{"compound": "trirutile Ta2VO6", "system": "+3% (001) biaxial strain, out-of-plane dimension fixed", "method": "r²SCANh", "remark": "not the ground state", "largest on-site spin moment [Bohr magnetons]": 2.555, "median optical transition energy [eV]": 6.651}
{"compound": "FeIr9Cu2", "space_group": "P4/mmm, #123", "method": "DFT-PBEsol", "remark": "doubtful", "largest on-site spin moment [Bohr magnetons]": 2.270}
{"compound": "La2FeCdO6", "space_group": "R-3, #148", "method": "DFT-HSE06", "remark": "doubtful: the run may have ended in a false, metastable or unconverged electronic or spin state", "largest on-site spin moment [Bohr magnetons]": 2.152}
{"compound": "NiCrF5", "space_group": "C2/c, #15", "method": "TPSS", "largest on-site spin moment [Bohr magnetons]": 2.835}